DFT results

DFT (LDA) gives Ag1 Ir2 Mg6 (space group P$\bar{3}$m1, #164) (remark: doubtful: it includes the strain energy of another functional's geometry) a ΔH$_{f}$ of -0.25 eV/atom.